N12 predicts that VMnIrNi (Pmmm) (remark: doubtful) has a mean density of states in a window of roughly ±0.2 eV centred on E_F of 0.836 states/eV per atom, an average electron speed at the Fermi level of 3.197 10⁵ m/s, a spin polarization around the Fermi energy of 3.40 % and a highest spin moment of any atom of 1.707 Bohr magnetons.
HSE12s predicts that TiPdGe (P-62m) (+2.4% uniaxial strain along [0001]) has a mean density of states in a window of roughly ±0.2 eV centred on E_F of 0.295 states/eV per atom, an E_strain of 3.535 meV atom⁻¹ and a σ (uniaxial, tension positive) of 3.009 GPa.
LDA gives Cd3LaZr2 (P4/mmm) a mean density of states in a window of roughly ±0.2 eV centred on E_F of 1.032 states/eV per atom.
PBEsol predicts that Co3N (P6322) (spins ferromagnetic) has a mean density of states in a window of roughly ±0.2 eV centred on E_F of 1.203 states/eV per atom, a spin polarization around the Fermi energy of -43.88 % and a highest spin moment of any atom of 0.849 Bohr magnetons.
AM05 gives Ti3Ru (Fm-3m) (at 10 GPa) a mean density of states in a window of roughly ±0.2 eV centred on E_F of 1.642 states/eV per atom, an average electron speed at the Fermi level of 3.335 10⁵ m/s and a highest spin moment of any atom of 0.000 Bohr magnetons.
PBEsol gives NbS (P-6m2) (+2.25% biaxial strain in the (0001) plane, other dimensions held) a mean density of states in a window of roughly ±0.2 eV centred on E_F of 0.643 states/eV per atom, an average electron speed at the Fermi level of 5.455 10⁵ m/s, an E_strain of 19.10 meV atom⁻¹ and an average in-plane stress (tensile positive) of 8.526 GPa.
r2SCAN-L gives Rh8Ni (I4/mmm) a mean density of states in a window of roughly ±0.2 eV centred on E_F of 1.557 states/eV per atom.
PBEsol predicts that TaMoRuCo4Rh (Amm2) (-1.5% uniaxial strain along [100]) has a mean density of states in a window of roughly ±0.2 eV centred on E_F of 0.808 states/eV per atom, an E_strain of 4.251 meV atom⁻¹ and a σ (uniaxial, tension positive) of -7.290 GPa.